DFT results

* Ru2Ir5Co5 in P3m1, (10-10) biaxial strain, ε = +3%: PET-OMat-S (machine-learned potential) strain energy per atom 32.01 meV per atom, avg. in-plane stress (+ = tension) 12.42 GPa
* InScAlN3 in P3m1: GGA-PBEsol calculated band gap 1.28 eV
* ordered Sn0.25Si0.75 in P3m1, at the lattice parameters of GeSi3: GGA-PBE minimum optical phonon frequency ω_min at the Γ point (imaginary modes negative) 32.71 1/cm
* Mo4S3Se2Te3 in Pm: PET-OMAD-S+D3(BJ) (machine-learned potential) (remark: without LO-TO splitting) highest Γ-point phonon frequency 405 1/cm